First-principles data

SnGe4STe4 (Cm), neutral Ge antisite on the Te site (Ge_Te) (site 1 of 4), 30-atom supercell, referenced to the pure elements by PBE -> ΔE_f 1.65 eV
collapsed tetragonal Ca122, neutral Fe vacancy defect (Vac_Fe), 25-atom supercell, referenced to the pure elements by PBEsol -> ΔE_f 0.37 eV
InGaAsP (Pmm2), neutral Ga vacancy defect (Vac_Ga) (site 2 of 3), 24-atom supercell, referenced to the pure elements by PET-OMat-S (machine-learned potential) -> ΔE_f 3.55 eV
CSi3 (R3m), neutral Si vacancy defect (Vac_Si) (next to 4 Si), Si-rich limit, 28-atom supercell by PET-OMat-S (machine-learned potential) -> ΔE_f -0.36 eV
Ti3VSi2C2 (P3m1), neutral C vacancy defect (Va_C) (next to 3 Ti and 3 V), 32-atom supercell, referenced to the pure elements by r2SCAN+D3(BJ)-ATM (remark: doubtful) -> ΔE_f 2.70 eV
HfTa2Nb2C5 (Cm), neutral C vacancy defect (Vac_C) (site 5 of 5), 30-atom supercell, referenced to the pure elements by PBEsol -> ΔE_f 0.66 eV
Li2Mo6P3Cl3 (Pm), neutral Cl antisite on the Mo site (Cl_Mo) (site 2 of 6), 28-atom supercell, referenced to the pure elements by PBEsol (remark: doubtful: it includes the strain energy of another functional's geometry) -> ΔE_f 1.50 eV
ordered Sn0.2Si0.8C (P3m1), neutral Si vacancy defect (Vac_Si) (site 4 of 4), 30-atom supercell, referenced to the pure elements by LDA (remark: doubtful: it includes the strain energy of another functional's geometry) -> ΔE_f 7.89 eV
Sr2Ca2Sb2O (Imm2), neutral Sr vacancy defect (Vac_Sr) (10-fold site), 35-atom supercell, referenced to the pure elements by MACE-MPA-0 (machine-learned potential) -> ΔE_f 2.72 eV
GeSSe (P-3m1), neutral S vacancy defect (Vac_S), 54-atom supercell, referenced to the pure elements by vdW-DF-cx (remark: doubtful: it includes the strain energy of another functional's geometry) -> ΔE_f 1.51 eV
niobium (I4/mmm), neutral Nb interstitial (Nb_i), in-plane strain: +1.5% biaxial, plane: (001), cell size: 32 atoms, μ_i = μ_i(pure element) by EAM (force field) -> ΔE_f 4.57 eV
ordered Cd0.5Zn0.5O (P3m1), neutral Cd vacancy defect (Vac_Cd), 36-atom supercell, referenced to the pure elements by r2SCAN -> ΔE_f 5.20 eV